At the optB86b-vdW level, PbVO3 (P4mm) (spins alternating (110) planes) shows a net magnetic moment of 0.00 μB/atom.
According to PBE+U, hexagonal Eu-Ni-Pb compound Eu5NiPb3 (#193) has a net magnetic moment of 3.94 μB/atom.
According to PBE+D3(BJ), trigonal ordered ReSe1.5Te0.5 (#156) (on the lattice of W2Se3Te) has a net magnetic moment of 0.07 μB/atom.
At the RPBE level, HCrO2 (Pm) shows a net magnetic moment of 0.00 μB/atom.
According to PBE, monoclinic Ti-Mo-Fe compound Ti2MoFe (#10) (+2% uniaxial strain along [001]) has a net magnetic moment of 0.12 μB/atom.
According to PBEsol, B2 NiMn (#221) has a net magnetic moment of 2.15 μB/atom.
According to PBE, rhombohedral TiCrO3 (titanium chromium oxide) (#155) (+2% biaxial strain in the (0001) plane) has a net magnetic moment of 0.40 μB/atom.
According to WC, WMn (Cmmm) has a net magnetic moment of 0.67 μB/atom.